Computed values

According to r2SCAN, Sr$_{2}$Ag$_{3}$Zn$_{4}$In (P$\bar{4}$m2) has an unscreened Drude ħω_p of 5.12 eV, a lowest unscreened intraband plasma energy over electric-field directions of 4.15 eV, a lowest bulk plasmon energy of 9.88 eV, a LSPR quality factor −ε′/ε″ (λ = 633 nm) of 1.5, a solar absorptance at zero transmittance of 24 % and a T$_{lum}$ (film thickness 10 nm) of 35 %.
According to r2SCAN+rVV10, Ni$_{5}$GeTe$_{2}$ (I4/mmm) has an unscreened Drude ħω_p of 3.21 eV, a lowest unscreened intraband plasma energy over electric-field directions of 1.02 eV, a lowest bulk plasmon energy of 18.20 eV, a LSPR quality factor −ε′/ε″ (λ = 633 nm) of 0.40, a solar absorptance at zero transmittance of 41 % and a T$_{lum}$ (film thickness 10 nm) of 27 %.
At the r2SCAN level, LaMnFeC2 (I-4m2) shows an unscreened Drude ħω_p of 3.67 eV, a lowest unscreened intraband plasma energy over electric-field directions of 2.73 eV, a lowest bulk plasmon energy of 11.82 eV, a LSPR quality factor −ε′/ε″ (λ = 633 nm) of 0.09, a solar absorptance at zero transmittance of 47 % and a T$_{lum}$ (film thickness 10 nm) of 30 %.
At the r2SCAN level, Sr$_{3}$Al$_{5}$ (P6$_{3}$/mmc) shows an unscreened Drude ħω_p of 3.22 eV, a lowest unscreened intraband plasma energy over electric-field directions of 3.16 eV, a lowest bulk plasmon energy of 11.69 eV, a LSPR quality factor −ε′/ε″ (λ = 633 nm) of 0.02, a solar absorptance at zero transmittance of 44 % and a T$_{lum}$ (film thickness 10 nm) of 24 %.
According to r2SCAN, Ti$_{4}$ZnPN$_{2}$ (P$\bar{6}$m2) has an unscreened Drude ħω_p of 3.05 eV, a lowest unscreened intraband plasma energy over electric-field directions of 2.29 eV, a lowest bulk plasmon energy of 16.21 eV, a solar absorptance at zero transmittance of 43 %, a T$_{lum}$ (film thickness 10 nm) of 23 % and a hyperbolic spectral bandwidth Δ(ħω) of 0.00 eV.
At the r2SCAN level, Y$_{2}$MgNi$_{2}$ (P4/mbm) shows an unscreened Drude ħω_p of 3.51 eV, a lowest bulk plasmon energy of 12.49 eV, a LSPR quality factor −ε′/ε″ (λ = 633 nm) of 0.49, a solar absorptance at zero transmittance of 35 %, a T$_{lum}$ (film thickness 10 nm) of 27 % and a hyperbolic spectral bandwidth Δ(ħω) of 0.00 eV.
At the r2SCAN level, La$_{8}$Zn$_{2}$Ga (C2/m) shows an unscreened Drude ħω_p of 2.35 eV, a lowest unscreened intraband plasma energy over electric-field directions of 2.05 eV, a lowest bulk plasmon energy of 10.79 eV, a LSPR quality factor −ε′/ε″ (λ = 633 nm) of 0.45, a solar absorptance at zero transmittance of 32 % and a T$_{lum}$ (film thickness 10 nm) of 19 %.
According to r2SCAN, Mg$_{2}$PdCu$_{2}$ (R$\bar{3}$m) has an unscreened Drude ħω_p of 6.47 eV, a lowest unscreened intraband plasma energy over electric-field directions of 5.41 eV, a lowest bulk plasmon energy of 10.02 eV, a LSPR quality factor −ε′/ε″ (λ = 633 nm) of 1.8, a solar absorptance at zero transmittance of 25 % and a T$_{lum}$ (film thickness 10 nm) of 46 %.